Al₃Sc (scandium trialuminide) (No. 221), L1₂, sheared along [1̄1̄2] on (111), normal and other shear stresses relaxed
functional: DFT-r2SCAN
remark: not checked against measurements; approximate; only a few wavevectors were tested
ideal strength (true stress, limited by phonon instability): 10.7 GPa
engineering shear strain at the onset of instability: 19.0 %

InAs (indium arsenide) (No. 216), compressed along the [111] axis, cell otherwise free to relax
functional: DFT-r2SCAN
remark: not checked against measurements; approximate; only a few wavevectors were tested
Cauchy stress at the first lattice instability (elastic type): 14.1 GPa
compressive ε_eng at instability onset: 19.2 %

ZrC (zirconium carbide) (No. 225), under (111)[112̄] shear, all other stress components relaxed
functional: DFT-r2SCAN
remark: not checked against measurements; approximate; only a few wavevectors were tested
ideal strength (true stress, limited by phonon instability): 28.5 GPa
engineering shear strain at the onset of instability: 16.5 %

Ru (ruthenium) (No. 225), (111)[112̄] shear at a constant hydrostatic pressure of 8 GPa, other stress components relaxed, stress and strain relative to the hydrostatic state
functional: DFT-r2SCAN
remark: not checked against measurements; approximate; only a few wavevectors were tested
ideal strength (true stress, limited by phonon instability): 16.0 GPa
engineering shear strain at the onset of instability: 10.1 %

Ta (tantalum) (No. 229), under (123)[1̄1̄1] shear, all other stress components relaxed
functional: DFT-r2SCAN
remark: not checked against measurements; approximate; only a few wavevectors were tested
ideal strength (true stress, limited by phonon instability): 6.12 GPa
engineering shear strain at the onset of instability: 16.7 %

AlP (aluminum phosphide) (No. 216), under (111)[1̄1̄2] shear, all other stress components relaxed
functional: DFT-r2SCAN
remark: not checked against measurements; approximate; only a few wavevectors were tested
Cauchy stress at the first lattice instability (elastic type): 14.3 GPa
engineering shear strain at the onset of instability: 27.8 %